Zn₆Se₅Te (P3m1, no. 156) by r2SCAN meta-GGA => crystal density 5.340 g/cm3, ⟨dNN⟩ 2.468 Å, unit-cell parameter a 4.054 Å, length of lattice vector c 19.98 Å, ⟨dNN⟩ (Zn site, 4-fold coordination) 2.489 Å
Rb₄CsI₂Cl₃ (Immm, no. 71) by HSE06 hybrid DFT => crystal density 3.132 g/cm3, ⟨dNN⟩ 3.433 Å, unit-cell parameter a 4.963 Å, b-axis length 7.117 Å, length of lattice vector c 25.07 Å, average distance between I and its 6 nearest neighbours 3.649 Å
Ga6AsP3Sb2 (P1) by r2SCAN meta-GGA => crystal density 4.939 g/cm3, ⟨dNN⟩ 2.415 Å, unit-cell parameter a 6.990 Å, b-axis length 6.991 Å, length of lattice vector c 6.993 Å, ⟨dNN⟩ (Ga site, 4-fold coordination) 2.476 Å
PtLa (P6₃/mmc, no. 194) by r2SCAN meta-GGA => crystal density 10.42 g/cm3, ⟨dNN⟩ 2.950 Å, unit-cell parameter a 4.629 Å, length of lattice vector c 5.735 Å, ⟨dNN⟩ (Pt site, 8-fold coordination) 2.992 Å
Au₂RbCs₃P₂ (Pm, no. 6) by HSE06 hybrid DFT => crystal density 5.593 g/cm3, ⟨dNN⟩ 3.009 Å, unit-cell parameter a 6.544 Å, b-axis length 6.724 Å, length of lattice vector c 6.729 Å, interaxial angle β in the conventional cell 109.5 degrees
ZnCuIrEu (R3m, no. 160) by DFT (PBEsol) => crystal density 10.31 g/cm3, ⟨dNN⟩ 2.575 Å, unit-cell parameter a 4.270 Å, length of lattice vector c 14.48 Å, ⟨dNN⟩ (Eu site, 14-fold coordination) 3.242 Å
Sn4CdS3Se2 (I4mm) by r2SCAN meta-GGA => crystal density 5.469 g/cm3, ⟨dNN⟩ 2.705 Å, unit-cell parameter a 4.142 Å, length of lattice vector c 29.78 Å, ⟨dNN⟩ (Sn site, 6-fold coordination) 2.972 Å
ZnTl₂GeS₄ (I4̄2m, no. 121) by r2SCAN meta-GGA => crystal density 5.834 g/cm3, ⟨dNN⟩ 2.478 Å, unit-cell parameter a 7.842 Å, length of lattice vector c 6.248 Å, ⟨dNN⟩ (Zn site, 4-fold coordination) 2.386 Å
Sc₂SeS (P6₃/mmc, no. 194) by r2SCAN meta-GGA => crystal density 4.411 g/cm3, ⟨dNN⟩ 2.614 Å, unit-cell parameter a 3.722 Å, length of lattice vector c 12.61 Å, smallest separation between any scandium atom and another atom 2.559 Å
BaSrCd2Zn2 (P-3m1) by r2SCAN meta-GGA => crystal density 5.492 g/cm3, ⟨dNN⟩ 3.039 Å, unit-cell parameter a 4.833 Å, length of lattice vector c 8.677 Å, ⟨dNN⟩ (Cd site, 3-fold coordination) 2.790 Å
Mg2AlTaO6 (Fm-3m) by r2SCAN meta-GGA => crystal density 5.404 g/cm3, ⟨dNN⟩ 2.017 Å, unit-cell parameter a 7.567 Å, ⟨dNN⟩ (Mg site, 12-fold coordination) 2.676 Å
AlGaAs₂ (C2/m, no. 12) by r2SCAN meta-GGA => crystal density 4.376 g/cm3, ⟨dNN⟩ 2.463 Å, unit-cell parameter a 13.58 Å, b-axis length 4.019 Å, length of lattice vector c 6.958 Å, interaxial angle β in the conventional cell 99.85 degrees
GaAl₃Zn₄Y₂ (C222, no. 21) by r2SCAN meta-GGA => crystal density 5.427 g/cm3, ⟨dNN⟩ 2.591 Å, unit-cell parameter a 5.755 Å, b-axis length 10.94 Å, length of lattice vector c 5.734 Å, average distance between Ga and its 4 nearest neighbours 2.554 Å
HfY₂P₃ (I4/mmm, no. 139) by r2SCAN meta-GGA => crystal density 5.936 g/cm3, ⟨dNN⟩ 2.695 Å, unit-cell parameter a 3.905 Å, length of lattice vector c 16.48 Å, ⟨dNN⟩ (P site, 6-fold coordination) 2.757 Å
CrRbSe₂ (R3m, no. 160) by r2SCAN meta-GGA => crystal density 4.578 g/cm3, ⟨dNN⟩ 2.752 Å, unit-cell parameter a 3.849 Å, length of lattice vector c 25.05 Å, ⟨dNN⟩ (Rb site, 5-fold coordination) 3.388 Å
Y2PdZnO6 (R-3) by DFT (PBEsol) => crystal density 6.408 g/cm3, ⟨dNN⟩ 2.038 Å, unit-cell parameter a 5.558 Å, length of lattice vector c 12.95 Å, ⟨dNN⟩ (Y site, 3-fold coordination) 2.208 Å